Calculated properties

When the reaction Ru(PhEt)(Et-chd) → Ru(PhEt)* + Et-chd (with further changes of bonds; Ru(PhEt)(Et-chd) = (1-ethyl-1,4-cyclohexadiene)(ethylbenzene)ruthenium) on TiN(111), with a full layer of O in the places of the next N, and H on one O in three (0.93 nm² cell, gas at 10 Pa) is calculated with transition-state theory on r²SCAN+rVV10 (remark: this method missed its lab check on sticking probabilities; from a constrained structure, not a true saddle; with estimated vibrations), the log10 of the reactive sticking probability at 250 °C is -8.6.

When the reaction Hf(NMe2)4 → HfC8H24N4(H)* (in which the surface's O-H bond parts, with what it took from the surface in brackets; Hf(NMe2)4 = tetrakis(dimethylamido)hafnium) at a full inhibitor layer of octylphosphonic acid (bound by OctPO3H2 + OH* → PC8H17O3* + H* + H2O; 5.0 per nm²), less one molecule per cell, on a-HfO$_{2}$ (6.7 OH/nm²) (1.19 nm² cell) is calculated with HSE06-D3(BJ)//r²SCAN+rVV10 (remark: not checked against measurements; from a constrained structure, not a true saddle; one patch of a glass that a learned potential made; the reference layer relaxed to a lower form), the E$_{TS}$ relative to the separated reactants is 3.13 eV and the ΔE‡ (from the adsorbed state) is 3.89 eV.